r²SCAN and r²SCAN+rVV10 gives MgSr2AsP (Cmc2_1) (remark: signs depend on the cell's orientation) an ionic Pockels tensor component r33^ion of -1.57 pm/V, an ionic Pockels tensor component r23^ion of 0.84 pm/V, an ionic Pockels tensor component r42^ion of 0.65 pm/V, an ionic Pockels tensor component r13^ion of 0.47 pm/V and an ionic Pockels tensor component r51^ion of 0.08 pm/V.
DFT-HSE06 predicts that K2C4O2S2·2H2O (P21/c) has an electronic part of the relative permittivity (εel) of 3.35, a refraction index of 1.83, an optical anisotropy Δn of 0.534, a R (below Eg) of 0.086 and an αe of 23.5 Å³ per formula unit.